Calculated properties

LC-ωPBE-D3(BJ)/SMD//B3LYP-D4 gives the reaction of water with Si(CH₂SiH₃)(OH)₂–CH₂SiH₃ (model compound for SiC or SiCO) that cleaves the Si–C linkage in aqueous solution (adduct-free direct route in pure H₂O, 3 explicit waters in addition to the reactants) (remark: this method missed its lab check) a free energy of the pre-reaction complex with respect to the isolated reactants at 25 °C of 9.2 kJ mol⁻¹, a Gibbs energy of the transition state relative to the separated reactants (Si-O forms, Si-C breaks and 4 H transfers, 25 °C) of 199.6 kJ/mol and a Gibbs free energy change from the separated reactants to the product complex at 25 °C of -63.3 kJ mol⁻¹. ωB97M-V/SMD//B3LYP-D4 gives the oxidation of the Ge–H bond in the Ge cluster model GeH(GeH₃)₂-H by H₂O₂ in aqueous solution (no further explicit waters, etchant at 1 mol/L, one-step oxidation) (remark: this method missed its lab check) a free energy of the pre-reaction complex with respect to the isolated reactants at 25 °C of 23.2 kJ mol⁻¹ and a Gibbs free energy change from the separated reactants to the product complex at 25 °C of -341.1 kJ mol⁻¹. PBE0-D3(BJ)/SMD//B3LYP-D4 gives Ge–Ge bond scission in the Ge model cluster Ge(GeH₃)₂F–GeH₃ by F⁻(aq) (3 additional explicit H₂O, etchant at 1 mol L⁻¹, associative reaction path) (remark: this method missed its lab check) a free energy of the pre-reaction complex with respect to the isolated reactants at 25 °C of 34.1 kJ mol⁻¹, a G_rel of the 1st intermediate (adduct, T = 25 °C, referenced to separated reactants) of 20.1 kJ mol⁻¹, a Gibbs free energy change at 25 °C from the separated reactants to the second intermediate, with the bond broken and a new group bonded to the central atom of 125.0 kJ mol⁻¹, a Gibbs free energy of TS3 (H transfer) relative to the separated reactants at 25 °C of 135.9 kJ mol⁻¹ and a Gibbs free energy change from the separated reactants to the product complex at 25 °C of 44.2 kJ mol⁻¹. LC-ωPBE-D3(BJ)/SMD//B3LYP-D4 predicts that the aqueous cleavage of the Ga-O bond of GaF2(H2O)-OGa(OH)2(H2O) (a cluster model of Ga2O3) by water (3 further explicit waters, in pure water, hydrolysis) (remark: this method missed its lab check; includes the metal's uptake of water; the metal may hold too few waters; forms with a further bridge, which can be much lower, were left out) has a free energy of the pre-reaction complex with respect to the isolated reactants at 25 °C of -19.2 kJ mol⁻¹, a G(TS) − ΣG(isolated reactants) for Ga–O bond cleavage at 25 °C of 17.5 kJ mol⁻¹ and a Gibbs free energy change from the separated reactants to the product complex at 25 °C of -4.6 kJ mol⁻¹. ωB97M-V/C-PCM//B3LYP-D4 gives the aqueous cleavage of the Si-N bond of Si(NH2)3-NHSiH3 (a cluster model of silicon nitride) by HF2⁻ with NH4⁺ (3 further explicit waters, etchant at 1 mol/L, its parts already together, associative path) (remark: this method missed its lab check) a free energy of the pre-reaction complex with respect to the isolated reactants at 25 °C of 22.7 kJ mol⁻¹, a free energy of the Si–F bond-forming transition state TS1 relative to the isolated reactants at 25 °C of 36.0 kJ mol⁻¹, a G_rel of the 1st intermediate (adduct, T = 25 °C, referenced to separated reactants) of -25.1 kJ mol⁻¹, a G(INT2, adduct) − G(separated reactants) at 25 °C of 3.7 kJ mol⁻¹, a Gibbs free energy of TS3 (H transfer) relative to the separated reactants at 25 °C of 13.8 kJ mol⁻¹ and a G_rel of the 3rd intermediate (adduct, T = 25 °C, zero at isolated reactants) of 15.5 kJ mol⁻¹. r2SCAN-D4/SMD//B3LYP-D4 gives the aqueous oxidation of the Ga-P bond of Ga(OH)2(H2O)-PH2 (a cluster model of GaP) by Br2 (3 further explicit waters, etchant at 1 mol/L, multistep oxidation) (remark: this method missed its lab check; includes the metal's uptake of water; the metal may hold too few waters) a free energy of the pre-reaction complex with respect to the isolated reactants at 25 °C of -0.1 kJ mol⁻¹, a Gibbs energy of the first intermediate relative to the separated reactants (with the bond whole and no new group other than water on the metal after the oxidant has split, 25 °C) of -143.6 kJ/mol, a Gibbs energy of the second intermediate relative to the separated reactants (with the bond whole and no new group other than water on the metal after the oxidant has split, 25 °C) of -171.1 kJ/mol, a Gibbs energy of the third intermediate relative to the separated reactants (with the bond whole and a new group other than water on the metal after the oxidant has split, 25 °C) of -177.0 kJ/mol, a ΔG(TS4) vs. separated reactants (Ga–P cleavage, 25 °C) of -164.2 kJ mol⁻¹ and a Gibbs free energy change from the separated reactants to the product complex at 25 °C of -281.3 kJ mol⁻¹. PBE0-D3(BJ)/SMD//B3LYP-D4 gives the aqueous oxidation of the Ge-H bond of GeH(GeH3)2-H (a cluster model of germanium) by H2O2 with F⁻ (3 further explicit waters, etchant at 1 mol/L, its parts already together, one-step oxidation) (remark: this method missed its lab check) a free energy of the pre-reaction complex with respect to the isolated reactants at 25 °C of 19.4 kJ mol⁻¹, a Gibbs energy of the transition state relative to the separated reactants (Ge-O forms, H-O forms, Ge-H breaks, O-O breaks and H transfer, 25 °C) of 128.9 kJ/mol and a Gibbs free energy change from the separated reactants to the product complex at 25 °C of -330.9 kJ mol⁻¹. ωB97M-V/SMD//B3LYP-D4 gives the aqueous cleavage of the Hf-O bond of Hf(OH)3-OAl(OH)2(H2O) (a cluster model of doped or mixed HfO2) by HCl (with 3 extra waters treated explicitly, 1 mol L⁻¹ preassembled etchant, metal first coordinates the incoming group) (remark: this method missed its lab check; includes the metal's uptake of water; the metal may hold too few waters; forms with a further bridge, which can be much lower, were left out) a free energy of the pre-reaction complex with respect to the isolated reactants at 25 °C of -103.6 kJ mol⁻¹, a free energy of the Hf–Cl bond-forming transition state TS1 relative to the isolated reactants at 25 °C of -72.9 kJ mol⁻¹, a Gibbs free energy of the intermediate (bond intact, new non-water ligand on the metal) relative to the separated reactants at 25 °C of -110.3 kJ mol⁻¹, a G_rel(TS2) at 25 °C (Hf–O bond rupture, isolated reactants = 0) of -53.8 kJ mol⁻¹ and a Gibbs free energy change from the separated reactants to the product complex at 25 °C of -99.1 kJ mol⁻¹. LC-ωPBE-D3(BJ)/SMD//B3LYP-D4 predicts that the aqueous cleavage of the Zn-O bond of Zn(OH)(H2O)2-OZn(OH)(H2O)2 (a cluster model of an oxide of In, Ga, Zn or Sn, such as IGZO or ITO) by two HF (with 3 extra waters treated explicitly, 1 mol L⁻¹ preassembled etchant, metal first coordinates the incoming group) (remark: this method missed its lab check; includes the metal's uptake of water; the metal may hold too few waters; forms with a further bridge, which can be much lower, were left out) has a free energy of the pre-reaction complex with respect to the isolated reactants at 25 °C of -62.0 kJ mol⁻¹, a free energy of the Zn–F bond-forming transition state TS1 relative to the isolated reactants at 25 °C of -43.0 kJ mol⁻¹, a free energy of intermediate 1 (bond not yet cleaved, new ligand other than water bound to the metal) at 25 °C with respect to the separated reactants of -66.0 kJ mol⁻¹, a relative Gibbs energy of TS2 (hydrogen transfer, 25 °C, separated reactants as zero) of -39.7 kJ mol⁻¹, a relative free energy of the bond-intact second intermediate bearing a new non-aqua ligand on the metal (25 °C, sum of isolated reactants set to zero) of -40.6 kJ mol⁻¹ and a Gibbs free energy of TS3 (Zn-O bond cleavage) relative to the separated reactants at 25 °C of -28.5 kJ mol⁻¹. ωB97M-V/C-PCM//B3LYP-D4 gives the aqueous cleavage of the Si-N bond of Si(NH2)2-NH in the ring Si(NH2)2NH(SiH2NH)3 (a cluster model of silicon nitride) by HF (3 further explicit waters, etchant at 1 mol/L, associative path) (remark: this method missed its lab check) a free energy of the pre-reaction complex with respect to the isolated reactants at 25 °C of 13.4 kJ mol⁻¹, a free energy of the Si–F bond-forming transition state TS1 relative to the isolated reactants at 25 °C of 31.0 kJ mol⁻¹, a G_rel of the 1st intermediate (adduct, T = 25 °C, referenced to separated reactants) of -38.3 kJ mol⁻¹, a G(INT2, adduct) − G(separated reactants) at 25 °C of 20.5 kJ mol⁻¹, a Gibbs free energy of TS3 (H transfer) relative to the separated reactants at 25 °C of 20.1 kJ mol⁻¹ and a G_rel of the 3rd intermediate (adduct, T = 25 °C, zero at isolated reactants) of 10.2 kJ mol⁻¹. ωB97M-V/C-PCM//B3LYP-D4 gives the aqueous cleavage of the Si-O bond of SiF3-OSO2OH (a cluster model of SiO2 in sulfuric acid) by HF with H3O⁺ (associative mechanism, 3 additional explicit waters, preformed etchant complex at 1 mol/L) (remark: this method missed its lab check) a free energy of the pre-reaction complex with respect to the isolated reactants at 25 °C of 26.6 kJ mol⁻¹, a relative Gibbs energy of TS1 (Si-F bond forming and H transfer, 25 °C, separated reactants taken as zero) of 49.6 kJ mol⁻¹, a ΔG(INT) vs. separated reactants (adduct, 25 °C) of 20.4 kJ mol⁻¹ and a Gibbs free energy change from the separated reactants to the product complex at 25 °C of -9.1 kJ mol⁻¹. ωB97M-V/C-PCM//B3LYP-D4 predicts that the oxidation of the Si–Ge bond in SiGe (modeled by the cluster SiH₂(GeH₃)-GeH₃) by H₂O₂ combined with NH₃ in aqueous solution (nonconcerted oxidation, 3 additional explicit H₂O, 1 M preformed etchant complex) (remark: this method missed its lab check) has a free energy of the pre-reaction complex with respect to the isolated reactants at 25 °C of 42.0 kJ mol⁻¹, a free energy of the Si–O bond-forming transition state TS1 relative to the isolated reactants at 25 °C of 65.4 kJ mol⁻¹, a ΔG(INT) vs. separated reactants (adduct, 25 °C) of 51.2 kJ mol⁻¹, a Gibbs energy of the second transition state relative to the separated reactants (Ge-O forms, Si-Ge breaks, O-O breaks and 2 H transfers, 25 °C) of 97.9 kJ/mol and a Gibbs free energy change from the separated reactants to the product complex at 25 °C of -379.3 kJ mol⁻¹.